Simulation summary

FeMnTi2 in #123, +2.25% biaxial strain in the (001) plane by GGA-PBE => mean density of states in a window of roughly ±0.2 eV centred on EF 0.634 states/eV per atom, Fermi-surface average of vF 3.805 10⁵ m/s, spin polarisation of the electronic states near the Fermi level -51.32 %, largest on-site spin moment 0.799 μ_B, E_strained − E_unstrained 15.40 meV/atom, avg. in-plane stress (+ = tension) 8.051 GPa